Compound & Symmetry & Method & Remark & ΔH$_f$ [eV/atom] \\
\hline
MoWPt$_6$Ge$_8$ & #146 & DFT (PBEsol) & - & -0.3 \\
Zr$_2$Ru$_3$PtSi$_2$Ge & #38 & DFT (PBEsol) & - & -0.7 \\
Sc$_2$Au$_4$Cd$_3$ & #164 & hybrid DFT (HSE06) & - & -0.5 \\
Hf$_2$V$_6$SiGe$_3$ & #5 & DFT (r2SCAN) & doubtful: it includes the strain energy of another functional's geometry & -0.3 \\
CsCuF$_6$ & #148 & hybrid DFT (HSE06) & - & -1.4 \\
MgCd6Te7 & R3m & vdW-DF2 & doubtful: it includes the strain energy of another functional's geometry & -0.5 \\
Co$_6$AgAl$_2$ & #69 & DFT (PBEsol) & - & -0.1 \\
Hf3GaC & Pm-3m & RPA@PBEsol & doubtful: it includes the strain energy of another functional's geometry & -0.5 \\
LaMnTiSn$_2$ & #119 & MACE-MPA-0 (machine-learned potential) & - & -0.4 \\
C$_9$Si$_7$ & #156 & LAK & doubtful: it includes the strain energy of another functional's geometry & 0.6 \\
Lu$_4$CTe$_3$ & #65 & DFT (PBEsol) & - & -1.0 \\
In$_2$Sb$_2$S$_3$Te$_3$ & #10 & rev-vdW-DF2 & - & -0.3 \\